Simulation summary

crystal & symmetry & system & functional & remark & result \\
\hline
the intermediate in the aqueous cleavage of the Si-H bond of Si(GeH3)F2-H (a cluster model of SiGe) by water & - & 3 further explicit waters, in pure water, associative path; at this point: adduct & ωB97M-V/SMD//B3LYP-D4 & - & Wiberg bond index of the Si–H bond to the leaving group 0.86; IAO atomic charge at the Si centre 1.36 e; partial charge on the leaving hydrogen from intrinsic atomic orbital analysis -0.22 e; WBI(Si–O, new bond) 0.65 \\
clean Cu(111) & - & reaction Mo(MeCp)(CO)2(NO) → Mo(MeCp)(CO)2* + NO* (Mo(MeCp)(CO)2(NO) = dicarbonyl(methylcyclopentadienyl)(nitrosyl)molybdenum), 0.88 nm² cell & optB88-vdW//r2SCAN+rVV10 & r2SCAN+rVV10 missed its lab check on barriers; a structure isn't fully relaxed & barrier height measured from the adsorbed state 0.60 eV; ETS relative to the separated reactants -0.20 eV \\
CuAu-ordered GaAlAs2 & - & Al-site Er, an ordered alloy & DD-RSH-CAM & - & Er–As nearest-neighbour bond length for charge 0 2.70 angstrom; magnitude of the Er displacement from its lattice site for defect charge 0 0.03 angstrom \\
HfSiO4 & I41/amd, no. 141 & defect pair of the O vacancy and O-site F, charge -2, Cs symmetry, atom: the defect's F, with 2 Hf, 1 O and 1 Si as neighbours & r²SCAN & - & single-atom spring constant k_max along the stiffest direction with all other atoms clamped 13.5 eV/Å²; middle eigenvalue of the on-site force-constant matrix with all other atoms held fixed 8.38 eV/Å²; on-site force constant along the softest direction (all other atoms fixed) 2.41 eV/Å² \\
previously bare (111) facet of bixbyite-phase Y2O3 on which O atoms at an areal density of 4.6 nm⁻² have each been replaced with 2 Cl & - & reaction O(surface) + Cl2(g) → 2 Cl(surface) + 1/2 O2(g), 1.94 nm² cell & rev-vdW-DF2//r2SCAN+rVV10 & not checked against measurements; a rebuilt layer, which a real surface needn't reach & ΔEr averaged over coverage from 0 to this value -1.73 eV \\
a free-standing (100) film of 6 cation layers cut from antipolar orthorhombic (Pbca) ZrO2 & - & indexed on a 10.1 × 5.3 × 5.1 Å cell, at -3% biaxial strain, bare & r2SCAN+rVV10 & not checked against measurements & mean cation Bader charge QB in cation layer 1 from the surface, averaged over the upper and lower faces 2.60 e; mean cation Bader charge QB in cation layer 2 from the surface, averaged over the upper and lower faces 2.66 e; mean cation Bader charge QB in cation layer 3 from the surface, averaged over the upper and lower faces 2.68 e \\
amorphous InGaZnO4 (cooled at 3 K/ps) & - & O atom (bonded to 1 In, 1 Ga and 2 Zn; to 2 Ga and 2 Zn without the defect; 3.01 Å from the defect) at interstitial H (charge -1; as a hydroxyl; nearest metals Ga at 2.3 Å, Zn at 2.5 Å, Zn at 2.6 Å, In at 3.0 Å and Zn at 3.1 Å) & r²SCAN & not checked against measurements; a learned potential made the glass; it may ionize in a larger cell; metals trap two of the electrons, and in HSE06 such forms are almost never as stable as charge +1; without the cell's charged background, about 0.2 eV higher per unit of positive charge; with the core hole its sign may differ & initial-state ΔBE(O 1s) vs. the O mean in the defect-free film 0.24 eV; change in the atom's initial-state O 1s binding energy on introducing the defect 0.99 eV \\
inward diffusion of B at the Si-terminated CoSi2(111) surface & - & 2.0 B atoms/nm², from its most stable site up to 2.58 Å deep to that 2.58 to 5.16 Å deep & BEEF-vdW on rescaled rev-vdW-DF2 geometries & not checked against measurements; the thin clean slab is slightly more stable with its upper planes slid; metastable, as a structure with a displaced host atom lies over 1 eV lower & overall electronic energy barrier (w/o ZPVE) 0.51 eV \\
(001) surface of SnF4 & - & reaction Sn(CH3)3* + F* → Sn vacancy + SnF(CH3)3(g) at a top Sn atom (originally bonded to 6 F), 1.65 nm² cell & HSE06-D3(BJ)//r2SCAN+rVV10 & not checked against measurements; a state may be metastable & ΔE_des of the etch product 2.38 eV \\
gaseous BMe2(NH2) & - & name: aminodimethylborane & CCSD(T)//ωB97X-D3(BJ) & not checked against measurements & adiabatic ionization energy 9.78 eV \\
monoclinic (P21/c) ZrO2 with Y on 6.25% of the cation sites and F on 3.12% of the anion sites & - & stress-free, one quasi-random Zr30Y2O62F2 cell & r2SCAN+rVV10 & not checked against measurements & BH 172 GPa; arithmetic mean of the Voigt and Reuss shear moduli 88 GPa \\
gas-phase dissociative electron attachment e⁻ + InMe(acac) → In(acac)⁻ + CH3 & - & acac: acetylacetonato & B2GP-PLYP-D3(BJ)//ωB97X-D3(BJ) & not checked against measurements & thermodynamic energy threshold E_thr at 0 K 0.68 eV \\
BN & F-43m, no. 216 & N-site O, in its lowest form at each charge & DD-r2SCAN & not checked against measurements & elastic dipole P at charge +1, Fermi level at the valence band maximum, with Pij = P δij (positive for expansion of the host) 0.9 eV \\
SiMeCl3 adsorbed on bare Co(0001) & - & coverage 1.19 per nm², reacted: split into SiCH3Cl (on Co) and 2 × Cl (on Co), 2 Si-Cl bonds opened & r2SCAN+rVV10 & this method missed its lab check; other products may be lower & reactive adsorption energy from the gas (negative if exothermic) -2.47 eV \\
Al,Y-codoped m-HfO2 (P21/c), 6.25% Al and 6.25% Y per cation site, compensating V_O on 3.12% of O sites & - & stress-free, one quasi-random Hf28Al2Y2O62 cell & r2SCAN+rVV10 & - & average Born effective charge of Al 3.29 e; average Born effective charge of Hf 5.05 e; average Born effective charge of Y 3.89 e; average Born effective charge of O -2.51 e \\
single Au atom on suspended single-layer 1H-TaS2 with one V_S in the top face & - & where it lands from below & rev-vdW-DF2 & - & atoms-in-molecules (AIM) charge on Au -0.39 e; Hirshfeld spin moment of Au 0.00 Bohr magnetons; total spin moment of the cell 0 Bohr magnetons; minimum Au–Ta distance 2.76 angstrom \\